[LDA] Cu1 Hf4 Pd1 (P4/mmm), neutral hydrogen interstitial (H_i), 54-atom cell: density of states within about 0.4 eV of the Fermi energy = 0.634 states/eV per atom
[PBE0] Nb1 O10 Sb1 Ta2 (Cm), nitrogen-for-oxygen substitution (N_O) (site 2 of 8), 10% N: calculated width of the largest electronic gap close to E_F = 2.967 eV, calculated electronic gap between occupied and empty levels = 2.967 eV, total magnetic moment per cell = 1 Bohr magnetons, max. atomic spin moment m_s = 0.579 Bohr magnetons